DFT results

Crystal & Case & Method & Remark & Result \\
\hline
V_O–H pair near the Al₂SiO₅/GaN(0001) heterointerface & interface 1, GaN (0001) (Ga face)/amorphous Al₂SiO₅, d = 0.8 Å into the Al₂SiO₅ & TASK & one site in one model; the passivant doesn't stay bonded at the defect; the same calculation in HSE06 missed its lab check & transition level above valence band of GaN (+3/+1) 1.27 eV \\
V_O–H complex near the SiO₂/polar GaN interface & interface 1, GaN (0001) (Ga face)/amorphous SiO₂, d = 2.5 Å into the SiO₂ & DFT-r2SCAN & one site in one model; one charge is only metastable; the passivant doesn't stay bonded at the defect; the same calculation in HSE06 missed its lab check & transition level above valence band of GaN (+1/0) 2.45 eV \\
V_N+H defect near the interface of a pseudomorphic Al₀.₂₅Ga₀.₇₅N film on GaN(0001) & 1.0 Å into the Al0.25Ga0.75N from interface 1, the Ga face, (0001), of GaN against Al0.25Ga0.75N & DFT-r2SCAN & one site in one model; a metastable level in HSE06; the passivant doesn't stay bonded at the defect; the same calculation in HSE06 missed its lab check & transition level above valence band of GaN (+2/+1) 1.92 eV \\